At the r²SCAN level, the (11-20) surface of Au2InSn in R3m (7.9 Å film) shows a density of states within about 0.2 eV of the Fermi energy of 0.364 states/eV per atom.
According to GGA-PBEsol, a (110)-oriented HfAu₂Zn surface in Fm3̄m, #225 (4.6 Å film) (remark: doubtful) has a density of states within about 0.2 eV of the Fermi energy of 0.644 states/eV per atom.